Simulation summary

At the DFT (r2SCAN) level, La(CN2)F in P21/m, monoclinic shows an electron effective mass mn* (density of states) of 1.4 m0, a Nc at 300 K of 4.3e+19 cm⁻³, an E_CB2 − E_CB1 of 0.51 eV, a hole effective mass of 1.1 m0, an effective hole mass for density of states calculations of 1.3 m0 and a 300 K effective density of valence-band states NV of 3.9e+19 cm⁻³.
According to DFT (r2SCAN), Ba2CaCuSb2F14 in C2/c, monoclinic has an electron effective mass mn* (density of states) of 19 m0, a Nc at 300 K of 2.1e+21 cm⁻³, an energy difference from the first conduction band to the next with the same spin of 0.00 eV, an energy separation to the opposite-spin conduction band minimum of 2.92 eV, a hole effective mass of 7.5 m0 and an effective hole mass for density of states calculations of 6.6 m0.
According to DFT (r2SCAN), Na2HI in P4/nmm, tetragonal has an electron effective mass mn* (density of states) of 0.91 m0, a Nc at 300 K of 2.2e+19 cm⁻³, an E_CB2 − E_CB1 of 0.00 eV, a hole effective mass of 4.2 m0, an effective hole mass for density of states calculations of 8.5 m0 and a 300 K effective density of valence-band states NV of 6.2e+20 cm⁻³.
According to r2SCAN+U, CoMnAsO6 in C2/c, monoclinic has an electron effective mass mn* (density of states) of 11 m0, a Nc at 300 K of 8.7e+20 cm⁻³, an energy difference from the first conduction band to the next with the same spin of 0.05 eV, a hole effective mass of 4.9 m0, an effective hole mass for density of states calculations of 4.9 m0 and a 300 K effective density of valence-band states NV of 2.7e+20 cm⁻³.